Calculated properties

Compound  Symmetry  Case  Method  on-site force constant along the stiffest axis (all other atoms fixed) [eV/Å²]  on-site force constant along the intermediate principal axis (all other atoms fixed) [eV/Å²]  on-site force constant along the softest direction (all other atoms fixed) [eV/Å²]
2H-MoS2  P63/mmc  O–Ti complex (OS–TiMo), 2H polytype, at the measured lattice, charge -2, Cs symmetry, atom: the defect's O, with 1 Ti and 2 Mo as neighbours  r2SCAN  15.6  13.0  11.5